| Compound | Symmetry | Method | Remark | Formation energy per atom [eV atom⁻¹] |
|---|---|---|---|---|
| CaO₇Si₂Sn | C2 | DFT-r2SCAN | - | -2.8 |
| W3TiC2Si2 | P3m1 | MS0 | - | 0.0 |
| YAsO2F2 | P-4m2 | DFT-r2SCAN | - | -2.7 |
| Hf₂NTi | Immm | DFT-r2SCAN | - | -1.0 |
| HfMgO₆Y₂ | R3 | r2SCAN+rVV10 | - | -3.7 |
| CSi₃Ta₈ | P3̄m1 | SevenNet-l3i5 (machine-learned potential) | - | -0.1 |
| GaLa₂SbTe₆ | Cm | r2SCAN+D3(BJ) | - | -0.9 |
| ordered CdSe₀.₂₅Te₀.₇₅ | Cmmm | DFT-r2SCAN | - | -0.4 |
| Cl₂Cs₂HfI₄ | C2/m | r2SCAN+D3(BJ) | - | -1.9 |
| F₂O₆P₂Ti | P3̄m1 | r2SCAN+D3(BJ) | - | -2.8 |
| B₆Nb₂W | R3̄m | rev-vdW-DF2 | - | -0.5 |
| Mg3Ir2ZnSi2 | P3m1 | PET-OMat-S (machine-learned potential) | - | -0.6 |
| CSi₃ | R3̄m | DFT-r2SCAN | - | 0.3 |
| Al₄As₄GaInP₂ | Cm | optB86b-vdW | doubtful: it includes the strain energy of another functional's geometry | -0.4 |
| AlAs₂BGaInSb₂ | Pm | rev-vdW-DF2 | doubtful: it includes the strain energy of another functional's geometry | 0.0 |
| Cd₃S₂Se | P31m | DFT-PBEsol | - | -0.6 |